Simulation summary

YGe₂NbO₈ [I4̄], -1% uniaxial strain along [100] by PBEsol -> mean atomic volume 10.5 Å³ per atom